Calculated properties

[r2SCAN] YZr2N3(001) slab (space group #139), 7.0 Å slab: average nearest-neighbor distance = 2.280 Å, z_max − z_min of the slab's atomic positions = 4.829 Å, separation of the closest pair of atoms = 2.213 Å
[r2SCAN] Mg4Sc3Ag(110) slab (space group #123), 7.4 Å slab: average nearest-neighbor distance = 2.965 Å, z_max − z_min of the slab's atomic positions = 5.064 Å, separation of the closest pair of atoms = 2.791 Å